DFT results

a-InGaZnO$_4$ (low density, 4.75 g/cc), Ga atom (with a share of the trapped electrons; neighbours O at 1.82, 1.88 and 1.90 Å; nearest metal Zn at 2.59 Å; 1.62 Å from the defect) at an O vacancy (charge 0; the missing O was bonded to 2 Ga and 1 Zn; nearest metals Zn at 1.3 Å, Ga at 1.6 Å, Ga at 1.7 Å, Ga at 3.5 Å and In at 3.8 Å); HSE06 on r2SCAN geometries (remark: such values missed their lab check; a learned potential made the glass); ⁷¹Ga quadrupole coupling C_Q (eQV_zz/h) -11.9 MHz; asymmetry η$_Q$ of the quadrupole coupling tensor 0.57